Calculated properties

Task: estimate the RPBE//r2SCAN+rVV10 result for the reaction O-H* + SiH3(NiPr2) → O-SiH3* + HNiPr2 (first ligand exchange) on La2O3 (0001) (hexagonal, hydroxylated, 10.0 OH/nm²) (1.20 nm² surface cell) (remark: r2SCAN+rVV10 missed its lab check on barriers; a higher saddle may lie on the way).
Answer: barrier height referenced to the adsorbed state 0.63 eV, transition state energy with respect to the isolated reactants 0.93 eV, barrier for the back reaction of the adsorbed products 1.33 eV and maximum uphill energy along the full pathway through desorption, from any state to any later one 0.93 eV

Q: What does RPBE//r2SCAN+rVV10 give for the etch step *GaCl + HCl(g) → *GaCl-Cl + H (on 1 P), where Cl is shared with Ga (HCl splitting its H-Cl bond; once the site has reacted with 1 HCl) on bare GaP(110) (1.25 nm² cell) (remark: not checked against measurements; a higher saddle may lie on the way; the saddle covers only a later part of the step)?
A: The activation barrier relative to the initial state is 0.88 eV and the TS energy relative to separated reactants is -0.11 eV.

Q: What does rev-vdW-DF2//r2SCAN+rVV10 give for the reaction NH3(g) → NH2* + H* (dissociative adsorption; NH2 goes to the Ga atom and H to the N atom) at two bonded surface atoms (bare Ga and bare N) on clean GaN(10-10) with one Mg atom substituted at the nearest same-type surface site not bonded to the reaction site (1.32 nm² surface cell) (remark: r2SCAN+rVV10 missed its lab check on barriers; the adsorbed state is at another site)?
A: The barrier height referenced to the adsorbed state is 0.91 eV.

Task: estimate the HSE06-D3(BJ)//r2SCAN+rVV10 result for the reaction O-Cu(dmap)* + HCOOH → O-Cu(O2CH)* + Hdmap (co-reactant's ligand exchange; following O-H* + Cu(dmap)2 → O-Cu(dmap)* + Hdmap; the grafted Cu is bonded to one O and one OH of the surface; dmap = 1-dimethylamino-2-propoxo) on α-cristobalite SiO2(101) with 4.9 single silanols per nm² (1.63 nm² cell) (remark: r2SCAN+rVV10 missed its lab check on barriers; a barrierless path may exist; the reference surface relaxed to a lower form).
Answer: barrier height referenced to the adsorbed state 0.17 eV and transition state energy with respect to the isolated reactants -0.72 eV

Q: What does r2SCAN+rVV10 give for the reaction O-SnCl3* + H2O → O-SnCl2(OH)* + HCl (co-reactant's ligand exchange; following O-H* + SnCl4 → O-SnCl3* + HCl; the grafted Sn is bonded to one O and one OH of the surface) on rutile SnO2(110), hydroxylated with 4.7 terminal OH/nm² and 4.7 bridging OH/nm² (1.29 nm² surface cell) (remark: this method missed its lab check on barriers; sensitive to the slab's thickness)?
A: The barrier height referenced to the adsorbed state is 1.08 eV, the transition state energy with respect to the isolated reactants is 0.28 eV, the barrier for the back reaction of the adsorbed products is 0.17 eV and the maximum uphill energy along the full pathway through desorption, from any state to any later one is 1.31 eV.

Q: What does rev-vdW-DF2//r2SCAN+rVV10 give for the etch step (*Ge)2(*GeH)Ge(OH) + H2O(g) + H2O(g) → (*Ge)2Ge(OH)2 + *GeH2 + H2O(g) (H2O breaking the Ge-Ge dimer bond, with a second H2O as the proton's relay) on H-Ge(100) surface (2×1, 1 H on each dimer atom) (1.28 nm² surface cell) (remark: r2SCAN+rVV10 missed its lab check on barriers)?
A: The E_act (adsorbed reactants → TS) is 1.11 eV, the barrier height relative to the separated reactants is 0.21 eV and the transition-state energy relative to the adsorbed products is 0.73 eV.

Q: What does RPBE//r2SCAN+rVV10 give for the etch step (*N)2(*NH)SiH + HF(g) → (*N)2SiHF···*NH2 (HF adding across the Si-N back bond (to *NH)) on β-Si3N4(0001) with 6.0 Si-H and 6.0 NH per 100 Å² (1.50 nm² surface cell) (remark: r2SCAN+rVV10 missed its lab check on barriers)?
A: The E_act (adsorbed reactants → TS) is 1.16 eV, the barrier height relative to the separated reactants is 1.03 eV and the Ea,rev is 0.61 eV.

Task: estimate the r2SCAN+rVV10 result for the etch step F(g) → F (on its neighbour Si), with none of the surface's bonds parted, though Ge-Si is stretched to 3.0 Å (the first reaction of F• near the Si-Si back bond of (*GeF)(*Si)2SiF) on Si0.5Ge0.5(100)-(2×1), with one F on each dimer atom (near the site: one Si atom starts bonded to Si at 2.35, Ge at 2.39, Ge at 2.40, Ge at 2.40 Å, 1.22 nm² cell) (remark: this method missed its lab check on barriers; another bond may react more easily; no saddle was found; one random arrangement of the alloy; semilocal DFT tends to lower or remove radicals' barriers).
Answer: activation barrier relative to the initial state 0.00 eV

Q: What does HSE06-D3(BJ)//r2SCAN+rVV10 with a ωB97M-V cluster correction give for the reaction SiH3(g) + H* → SiH4(g) (abstraction by a radical) at a surface Si atom that is rebonded to a step on H-passivated Si(001)-(2×1) with rebonded SB step edges (4.73 nm² surface cell) (remark: r2SCAN+rVV10 missed its lab check on barriers; a barrierless path may exist; the surface has already gained unpaired spins)?
A: The barrier height referenced to the adsorbed state is 0.60 eV.

Q: What does RPBE//r2SCAN+rVV10 give for the reaction O-H* + Hf(NMe2)4 → O-Hf(NMe2)3* + HNMe2 (first ligand exchange) on wurtzite ZnO(10-10), hydroxylated with 3.0 nm⁻² terminal OH, 3.0 nm⁻² bridging OH and 3.0 nm⁻² H2O (1.34 nm² surface cell) (remark: r2SCAN+rVV10 missed its lab check on barriers; a barrierless path may exist)?
A: The barrier height referenced to the adsorbed state is -0.04 eV, the transition state energy with respect to the isolated reactants is 0.92 eV and the barrier for the back reaction of the adsorbed products is 0.34 eV.

Q: What does r2SCAN+rVV10 give for the reaction GaMe3 → GaMe2* + Me* (dissociative adsorption) on clean tungsten (110) surface (1.13 nm² surface cell) (remark: this method missed its lab check on barriers; no saddle was found; the barrier from the intact adsorbed state is unknown)?
A: The activation barrier from the start of the path is 0.00 eV.

Q: What does RPBE//r2SCAN+rVV10 give for the reaction Cl* + AlMe2* → AlMe2Cl (ligand's removal by a reducing agent's fragment; following AlMe2Cl → AlMe2* + Cl*; the grafted Al is bonded to four Ta of the surface) on clean tantalum (110) surface (1.23 nm² surface cell) (remark: not checked against measurements; no saddle was found; the starting surface has a lower form)?
A: The energy barrier is 1.76 eV.